Calculated properties

GaIn3Li2As2Te2Se2 (space group P-4m2)
functional: r2SCAN+rVV10
density: 4.97 g cm⁻³
energy relative to the most stable decomposition products: 53 meV/atom
cohesive energy: 3.23 eV atom⁻¹